First-principles data

[r²SCAN] Nb₄AlTe₈ (space group F4̄3m), +3% equibiaxial strain in (111), other strain components zero: electronic density of states near the Fermi level (within about 0.4 eV) = 0.489 states/eV per atom
[GGA-PBE] NbHf₃O₈ (space group P2/m), [010] axis strained uniaxially by +1% (remark: doubtful): electronic density of states near the Fermi level (within about 0.4 eV) = 0.277 states/eV per atom
[LDA] WMoTe₄ (space group P2₁/m), [010] axis strained uniaxially by -3.6%: electronic density of states near the Fermi level (within about 0.4 eV) = 0.338 states/eV per atom
[r²SCAN] Ge₉Si₂C₅ (space group Pm), at a pressure of 12 GPa: electronic density of states near the Fermi level (within about 0.4 eV) = 0.240 states/eV per atom
[GGA-PBEsol] Co6HfZr2Si6 (space group C2/m): electronic density of states near the Fermi level (within about 0.4 eV) = 0.567 states/eV per atom
[GGA-PBE] RuCoPd₂Si₈ (space group P2/m): electronic density of states near the Fermi level (within about 0.4 eV) = 0.263 states/eV per atom
[PBE+D3(BJ)] W2SnReS8 (space group P3m1): electronic density of states near the Fermi level (within about 0.4 eV) = 0.253 states/eV per atom
[r²SCAN] hexagonal Laves phase HfAl₂, +3% equibiaxial strain in (0001), other strain components zero (remark: doubtful: the average over energy may be far from the value at the Fermi level itself, and can even change the other way): electronic density of states near the Fermi level (within about 0.4 eV) = 0.359 states/eV per atom
[GGA-PBE] Ta₂CrC₃ (space group C2/m), lattice fixed to that of Ta₂WC₃: electronic density of states near the Fermi level (within about 0.4 eV) = 0.293 states/eV per atom, near-EF spin polarization = -5.61 %, max. atomic spin moment ms = 2.504 μ_B
[r²SCAN] Rh3Te8 (space group R-3): electronic density of states near the Fermi level (within about 0.4 eV) = 0.294 states/eV per atom
[GFN1-xTB (tight binding)] Mo6TlSe8 (space group R-3): electronic density of states near the Fermi level (within about 0.4 eV) = 0.840 states/eV per atom
[GGA-PBE] HfZrSi₂ (space group P2₁/m): electronic density of states near the Fermi level (within about 0.4 eV) = 0.290 states/eV per atom
[RPBE] PbGe₁₁ (space group P3m1): electronic density of states near the Fermi level (within about 0.4 eV) = 0.115 states/eV per atom
[rev-vdW-DF2] W4S3Te5 (space group Pm), -1% uniaxial strain along [010]: electronic density of states near the Fermi level (within about 0.4 eV) = 0.298 states/eV per atom, E(ε) − E(0) = 1.079 meV/atom, uniaxial stress (tension positive) = -1.435 GPa
[LDA] Sn2Si4CGe5 (space group P3m1): electronic density of states near the Fermi level (within about 0.4 eV) = 0.158 states/eV per atom
[GGA-PBEsol] LaEuP₂O₈ (space group I4̄m2), (110) biaxial strain, ε = -2%: electronic density of states near the Fermi level (within about 0.4 eV) = 0.696 states/eV per atom, near-EF spin polarization = 95.04 %, max. atomic spin moment ms = 6.007 μ_B, E(ε) − E(0) = 5.177 meV/atom, average in-plane normal stress (+ tensile, − compressive) = -3.160 GPa
[PBE+D3(BJ)] NbW₃S₃Se₅ (space group Pm), (001) biaxial strain, ε = +3.6%: electronic density of states near the Fermi level (within about 0.4 eV) = 0.237 states/eV per atom, E(ε) − E(0) = 34.65 meV/atom, average in-plane normal stress (+ tensile, − compressive) = 7.646 GPa
[GGA-PBEsol] Nb₃TaO₈ (space group C222), (100) biaxial strain, ε = -1% (remark: doubtful): electronic density of states near the Fermi level (within about 0.4 eV) = 0.206 states/eV per atom
[r²SCAN] NbWMo2Se8 (space group Pmm2), +3% biaxial strain in the (010) plane (remark: doubtful): electronic density of states near the Fermi level (within about 0.4 eV) = 0.253 states/eV per atom
[GGA-PBE] CaMg₉Co₂ (space group P6/mmm), +1.6% uniaxial deformation along [11̄00], cell otherwise fixed: electronic density of states near the Fermi level (within about 0.4 eV) = 0.770 states/eV per atom, E(ε) − E(0) = 1.305 meV/atom, uniaxial stress (tension positive) = 0.970 GPa
[GGA-PBEsol] TiMoN₂ (space group P3̄m1), ordered P3̄m1 structure with 25% unlike-atom pairs: electronic density of states near the Fermi level (within about 0.4 eV) = 0.336 states/eV per atom, relative energy E_rel (reference: Cc ordering) = 0.394 meV/atom
[GGA-PBE] Ta₂NbCo₉ (space group P4/mmm), at a pressure of 5 GPa: electronic density of states near the Fermi level (within about 0.4 eV) = 1.052 states/eV per atom
[TPSS] HfNb5CN5 (space group P3m1), at 12 GPa: electronic density of states near the Fermi level (within about 0.4 eV) = 0.391 states/eV per atom
[GGA-PBE] Al₃V₃N₈ (space group P6̄) (remark: doubtful): electronic density of states near the Fermi level (within about 0.4 eV) = 0.174 states/eV per atom